DFT results

We ran r²SCAN on MgRhPt in Imma and found that its unscreened plasma energy of free electrons is 5.01 eV, its least unscreened plasma energy over polarisations is 4.90 eV, its plasmonic quality −ε1/ε2 at 633 nm is 0.61, its sunlight absorbed by an opaque piece is 29 %, its daylight through a 10 nm film is 21 % and its width of hyperbolic range is 0.00 eV.
We ran r²SCAN on IrPt$_{2}$Zn$_{3}$ in Cmmm and found that its states at the Fermi level is 0.16 per eV per atom.
When CsPb2CeCl8 in #10 is calculated with r2SCAN+U, the site moments (Ce) is 0.99 μB.
When Sr2Ge2Si in C2/m is calculated with r²SCAN, the states at the Fermi level is 0.29 per eV per atom.
We ran r²SCAN on ordered Ba$_{0.5}$Sr$_{0.5}$Au in Amm2 and found that its states at the Fermi level is 0.65 per eV per atom.
We ran r²SCAN on Ge$_{2}$Nb$_{3}$SiTi$_{3}$ in P$\bar{6}$2m and found that its field gradient Vzz (Si) is -2.61 ×10²¹ V/m² and its field gradient's asymmetry (Si) is 0.00.
When ordered Rb$_{0.5}$K$_{0.5}$HgBr$_{3}$ in R3 is calculated with r2SCAN+rVV10 shifted to the HSE06 gap, the refractive index at 589 nm (across c) is 2.60 and the refractive index at 589 nm (along c) is 2.38.
When Ag$_{5}$Sr$_{6}$ in Immm is calculated with r²SCAN, the energy of formation is -0.2 eV/atom.